Computed values

Ca3 Pt2 Sb3 in Cmcm by r2SCAN -> resistivity times mean free path along worst axis 46.0 ×10⁻¹⁶ Ω m²
Ga2 Ir1 Zr2 in P4/mnc by r2SCAN -> resistivity times mean free path along worst axis 86.4 ×10⁻¹⁶ Ω m²
Ba1 Ca1 Mg2 Rh1 in P4/mmm by r2SCAN -> resistivity times mean free path along worst axis 21.8 ×10⁻¹⁶ Ω m²
As4 La3 Ni2 Rh2 in P3̄m1 by r2SCAN -> resistivity times mean free path along worst axis 479 ×10⁻¹⁶ Ω m²